First-principles data

Crystal & Symmetry & System & Method & Remark & Q_int (equilibrium, Ta-rich, from the most stable site) [eV] & Q_int (equilibrium, N-rich, from the most stable site) [eV] \\
\hline
Ta₂N & P-31m & dissolved Au, element-rich limits at μi = μi(pure element) or where a vacancy formation energy reaches zero, other compounds neglected & r²SCAN & not checked against measurements & 5.43 & 6.97 \\